Simulation summary

Crystal	Symmetry	Case	Theory	Magnetic moment [μB per atom]
MnFe₂Ni₉	Cmmm, #65	under biaxial strain of +1.6% in the (001) plane	BLYP	1.22